First-principles data

When ZnSe (phase not stated) is measured, the ionisation energy is 6.82 eV (photothreshold). Within HSE06@PBE, hexagonal zinc selenide(10-10) (14.0 Å thick film) is found to have an ionization energy of 6.4 eV.